Simulation summary

[rev-vdW-DF2] hydroxylated (101) face of α-cristobalite SiO2 with 4.9 OH nm⁻² present as single silanols, band of the Si-O stretch of OH bonded to Hf and Si (one mode per cell) at the reacting site after the step O-HfCl3* + MeOH → O-HfCl2(OMe)* + HCl (earlier: HfCl4 binds at O-H and loses Cl as HCl), 1.6 nm² cell (remark: not checked against measurements; the product may have lower forms): absolute IR intensity A per cell (E-field perpendicular to the surface) = 57 km/mol